At the r2SCAN+D3(BJ) level, a neutral B vacancy (site 5 of 5) in AlB5N3P3 (space group Cm) (36-atom cell) shows a calculated largest energy gap near the Fermi level of 0.268 eV and a calculated energy separation between the highest filled and lowest empty states of 0.000 eV.